Task: estimate the r²SCAN result for a Fe-on-Pd substitution in sodium palladium hydride Na2PdH4 (space group I4/mmm) (1 in 4).
Answer: net spin moment of the cell 2 μB

Task: estimate the TPSSh result for a neutral Bi vacancy in intermetallic Cs2AuBi (space group Cmcm) (32-atom cell) (remark: doubtful).
Answer: net spin moment of the cell 1 μB

Q: What does SCAN give for a neutral interstitial F atom in ordered Mo0.5W0.5O3 (space group P4mm) (32-atom cell)?
A: The net spin moment of the cell is 1 μB and the largest spin moment on one atom is 0.664 μB.

Task: estimate the r²SCAN result for Ba substituting for Rb in Rb2LiInF6 (space group Fm-3m) (1 in 8) (remark: doubtful).
Answer: net spin moment of the cell 0.407 μB and largest spin moment on one atom 0.020 μB

Task: estimate the r²SCAN result for a neutral Sb vacancy (3-fold site) in Sb3O4Cl (space group P2/c) (32-atom cell).
Answer: net spin moment of the cell 1 μB and largest spin moment on one atom 0.142 μB

Task: estimate the r2SCAN+rVV10 result for an Au-on-Ni substitution (site 2 of 2) in kagome-staircase Ni3V2O8 (1 in 6).
Answer: net spin moment of the cell 11 μB and largest spin moment on one atom 1.647 μB

Task: estimate the HSE result for Cr substituting for V in VMo2S4 (space group P-1) (1 in 4).
Answer: net spin moment of the cell 1 μB and largest spin moment on one atom 3.501 μB

Q: What does HSE12s give for a neutral O vacancy in spinel CuCo2O4 (28-atom cell)?
A: The net spin moment of the cell is 4 μB and the largest spin moment on one atom is 0.868 μB.

Q: What does GGA-PBEsol give for a neutral Rb vacancy (12-fold site) in rubidium cobalt hydride Rb3CoH6 (space group Fm-3m) (40-atom cell)?
A: The net spin moment of the cell is 1 μB and the largest spin moment on one atom is 0.238 μB.

Q: What does GGA-PBEsol give for a Zn-on-Al substitution in copper aluminum chloride CuAlCl4 (space group I-4) (1 in 5)?
A: The net spin moment of the cell is 1 μB and the largest spin moment on one atom is 0.169 μB.

Task: estimate the vdW-DF result for a P-on-O substitution (site 2 of 2) in MgSeO3 (space group Pnma) (1 in 24).
Answer: net spin moment of the cell 1 μB and largest spin moment on one atom 0.616 μB

Task: estimate the HSE result for a neutral Ba vacancy (site 2 of 2) in barium zirconium chromium oxide Ba3ZrCr2O9 (space group P-3m1) (30-atom cell).
Answer: net spin moment of the cell 6 μB and largest spin moment on one atom 2.032 μB

Q: What does mBEEF give for a neutral Mo interstitial in WMo3S6Te2 (space group P-6m2) (36-atom cell) (remark: doubtful: the cells may differ in a second way, such as a distortion that only some of them made, so their differences needn't come from the stated change)?
A: The net spin moment of the cell is 0.291 μB and the largest spin moment on one atom is 0.111 μB.

Q: What does GGA-PBEsol give for a Ti-on-Zn substitution in zinc-blende ZnTe (1 in 16)?
A: The net spin moment of the cell is 2 μB and the largest spin moment on one atom is 1.488 μB.

Task: estimate the HISS result for a neutral Sn vacancy in VSnS4 (space group Imma) (36-atom cell).
Answer: net spin moment of the cell 2.002 μB and largest spin moment on one atom 1.713 μB

Q: What does GGA-PBEsol give for a neutral Mo vacancy in W3MoS4Se2Te2 (space group P3m1) (48-atom cell)?
A: The net spin moment of the cell is 0.000 μB and the largest spin moment on one atom is 0.000 μB.